Simulation summary

compound & space group & functional & result \\
\hline
monoclinic Al2S3 & Cc & DFT (r2SCAN) & second-order elastic constant C11 75.0 GPa; second-order elastic constant C12 19.5 GPa; second-order elastic constant C13 17.6 GPa; second-order elastic constant C22 67.5 GPa; second-order elastic constant C23 14.7 GPa; second-order elastic constant C33 111 GPa \\
Pd5AgAu2 & Pbam & DFT (r2SCAN) & ρλ product along the least favorable axis 14.1 ×10⁻¹⁶ Ω m² \\
orthorhombic La3ScGe2 & Immm & DFT (r2SCAN) & DOS at EF 0.73 per eV per atom \\
monoclinic Mg2Zn3Ga & Cm & DFT (r2SCAN) & abs. cross section per particle volume (small sphere in water, 400–700 nm) 7.2 μm²/μm³; abs. cross section per particle volume (small sphere in water, 700–1350 nm) 3.4 μm²/μm³ \\